Computed values

| formula | case | theory | remark | result |
|---|---|---|---|---|
| initially bare Ag(111), after adsorbing 4.6 N per nm² | reaction 1/2 N2(g) → N(surface), 0.86 nm² cell | RPBE//r2SCAN+rVV10 | r2SCAN+rVV10 missed its lab check; a rebuilt layer, which a real surface needn't reach | mean reaction energy (from zero up to this coverage) 3.14 eV; mean reaction energy (from 3.5 per nm² up to this coverage) 2.91 eV |
| S-covered Rh(111) at a coverage of 1.3 S atoms/nm², starting from the clean surface | reaction H2S(g) → S(surface) + H2(g), lateral cell area of 0.75 nm² | r2SCAN+rVV10 | this method missed its lab check; r2SCAN+rVV10's magnetism here may be an artefact | mean reaction energy (from zero up to this coverage) -2.51 eV |
| Ge(100)-(2×1), with one H on each dimer atom, after adsorbing 0.8 HF per nm² | reaction HF(g) → HF(surface, split or whole), 1.28 nm² cell | r2SCAN+rVV10 | this method missed its lab check on metals; a rebuilt layer, which a real surface needn't reach | mean reaction energy (from zero up to this coverage) -0.39 eV |
| rearranged, initially bare monoclinic ZrO2(001) surface at an adsorbed HCl coverage of 0.9 nm⁻² | reaction HCl(g) → HCl(surface, split or whole), lateral cell area of 1.07 nm² | RPBE//r2SCAN+rVV10 | not checked against measurements | mean reaction energy (from zero up to this coverage) -1.87 eV |
| Br-covered Mo(100) at a coverage of 10.1 Br atoms/nm², starting from the clean surface | reaction HBr(g) → Br(surface) + 1/2 H2(g), lateral cell area of 0.79 nm² | rev-vdW-DF2//r2SCAN+rVV10 | r2SCAN+rVV10 missed its lab check; r2SCAN+rVV10's magnetism here may be an artefact | mean reaction energy (from zero up to this coverage) -1.98 eV |
| diamond(100)-(2×1), with one H on each dimer atom, after adsorbing 2.0 O per nm² | reaction O(g) → O(surface), lateral cell area of 1.01 nm² | r2SCAN+rVV10 | this method missed its lab check on metals; a rebuilt layer, which a real surface needn't reach | mean reaction energy (from zero up to this coverage) -4.62 eV |
| clean (2×2) adatom-reconstructed Si(111) surface, with rest atoms, after uptake of 15.6 F atoms/nm² | reaction 1/2 F2(g) → F(surface), lateral cell area of 1.53 nm² | r2SCAN+rVV10 | this method missed its lab check on metals; a rebuilt layer, which a real surface needn't reach | mean reaction energy (from zero up to this coverage) -4.46 eV; mean reaction energy (from 11.7 per nm² up to this coverage) -3.76 eV |
| initially bare 4H-SiC(11-20) after adsorption of 11.2 Cl per nm² | reaction Cl(g) → Cl(surface), lateral cell area of 1.07 nm² | rev-vdW-DF2//r2SCAN+rVV10 | r2SCAN+rVV10 missed its lab check on metals; a rebuilt layer, which a real surface needn't reach | mean reaction energy (from zero up to this coverage) -3.29 eV |